At the derived from AMSET without the carriers' screening of phonons (r²SCAN's bands fitted to HSE06's, with spin-orbit coupling), and from the phonons' Boltzmann equation (r²SCAN+rVV10) level, β-GaS (space group P6_3/mmc) shows a dimensionless figure of merit at 600 K, optimised over electron concentration, with the phonon thermal conductivity scaled from 300 K of 0.104.
According to derived from AMSET without the carriers' screening of phonons (r²SCAN's bands fitted to HSE06's, with spin-orbit coupling), and from the phonons' Boltzmann equation (r²SCAN), Ca4PBr5 (space group C2/m) has a dimensionless figure of merit at 600 K, optimised over electron concentration, with the phonon thermal conductivity scaled from 300 K of 0.2476.
According to derived from AMSET without the carriers' screening of phonons (r²SCAN's bands fitted to HSE06's, with spin-orbit coupling), and from the phonons' Boltzmann equation (r²SCAN+rVV10), K3SbSe4 (space group R3c) has a dimensionless figure of merit at 600 K, optimised over electron concentration, with the phonon thermal conductivity scaled from 300 K of 0.279.
According to derived from AMSET without the carriers' screening of phonons (r²SCAN's bands fitted to HSE06's, with spin-orbit coupling), and from the phonons' Boltzmann equation (r²SCAN+rVV10), hexagonal GaTe (space group P63/mmc) has a dimensionless figure of merit at 600 K, optimised over electron concentration, with the phonon thermal conductivity scaled from 300 K of 0.261.
According to derived from AMSET without the carriers' screening of phonons (r²SCAN's bands fitted to HSE06's, with spin-orbit coupling), and from the phonons' Boltzmann equation (r²SCAN+rVV10), Y2Te3 (space group Fddd) has a dimensionless figure of merit at 600 K, optimised over electron concentration, with the phonon thermal conductivity scaled from 300 K of 0.423.
At the derived from AMSET without the carriers' screening of phonons (r²SCAN's bands fitted to HSE06's, with spin-orbit coupling), and from the phonons' Boltzmann equation (r²SCAN+rVV10) level, CdSe (space group P3_221) shows a dimensionless figure of merit at 600 K, optimised over electron concentration, with the phonon thermal conductivity scaled from 300 K of 0.253.
At the derived from AMSET without the carriers' screening of phonons (r²SCAN's bands fitted to HSE06's, with spin-orbit coupling), and from the phonons' Boltzmann equation (r²SCAN+rVV10) level, Cd3TeS2 (space group Fdd2) shows a dimensionless figure of merit at 600 K, optimised over electron concentration, with the phonon thermal conductivity scaled from 300 K of 0.167.
At the derived from AMSET without the carriers' screening of phonons (r²SCAN's bands fitted to HSE06's, with spin-orbit coupling), and from the phonons' Boltzmann equation (r²SCAN+rVV10) level, Ba2GeP2 (space group P21/c) shows a dimensionless figure of merit at 600 K, optimised over electron concentration, with the phonon thermal conductivity scaled from 300 K of 0.404.
At the derived from AMSET without the carriers' screening of phonons (r²SCAN's bands fitted to HSE06's, with spin-orbit coupling), and from the phonons' Boltzmann equation (r²SCAN+rVV10) level, Na2CuAs (space group Cmcm) shows a dimensionless figure of merit at 600 K, optimised over electron concentration, with the phonon thermal conductivity scaled from 300 K of 0.594.
At the derived from AMSET without the carriers' screening of phonons (r²SCAN's bands fitted to HSE06's, with spin-orbit coupling), and from the phonons' Boltzmann equation (r²SCAN+rVV10) level, KInTe2 (space group I4/mcm) shows a dimensionless figure of merit at 600 K, optimised over electron concentration, with the phonon thermal conductivity scaled from 300 K of 0.365.
According to derived from AMSET without the carriers' screening of phonons (r²SCAN's bands fitted to HSE06's, with spin-orbit coupling), and from the phonons' Boltzmann equation (r²SCAN+rVV10), OsSbTe (space group P2_1/c) has a dimensionless figure of merit at 600 K, optimised over electron concentration, with the phonon thermal conductivity scaled from 300 K of 0.119.
At the derived from AMSET without the carriers' screening of phonons (r²SCAN's bands fitted to HSE06's, with spin-orbit coupling), and from the phonons' Boltzmann equation (r²SCAN+D4) level, AuSbS (space group Pca2_1) shows a dimensionless figure of merit at 600 K, optimised over electron concentration, with the phonon thermal conductivity scaled from 300 K of 0.544.
At the derived from AMSET without the carriers' screening of phonons (r²SCAN's bands fitted to HSE06's, with spin-orbit coupling), and from the phonons' Boltzmann equation (r²SCAN) level, MgSiAsP (space group I2_12_12_1) shows a dimensionless figure of merit at 600 K, optimised over electron concentration, with the phonon thermal conductivity scaled from 300 K of 0.095.
At the derived from AMSET without the carriers' screening of phonons (r²SCAN's bands fitted to HSE06's, with spin-orbit coupling), and from the phonons' Boltzmann equation (r²SCAN+rVV10) level, cinnabar-type HgSe shows a dimensionless figure of merit at 600 K, optimised over electron concentration, with the phonon thermal conductivity scaled from 300 K of 0.677.
According to derived from AMSET without the carriers' screening of phonons (r²SCAN's bands fitted to HSE06's, with spin-orbit coupling), and from the phonons' Boltzmann equation (r²SCAN+rVV10), Li2MgHfS4 (space group C2/m) (temperature: 300) has a dimensionless figure of merit at 600 K, optimised over electron concentration, with the phonon thermal conductivity scaled from 300 K of 0.16.
At the derived from AMSET without the carriers' screening of phonons (r²SCAN's bands fitted to HSE06's, with spin-orbit coupling), and from the phonons' Boltzmann equation (r²SCAN) level, Ca2BiO2(AsO4) (space group Cmc21) shows a dimensionless figure of merit at 600 K, optimised over electron concentration, with the phonon thermal conductivity scaled from 300 K of 0.1262.